First-principles data

bare Co(0001), ordered monolayer of the carboxylic acid C9H18O2 (R-COOH → RCOO* + ½ H2, R = octyl), 4.76 molecules per nm², 1 per cell | optB88-vdW on rev-vdW-DF2 geometries (remark: not checked against measurements; uncertain by about 0.2 μB) | change in the ferromagnetic slab's spin magnetic moment on monolayer formation -0.1 μB per molecule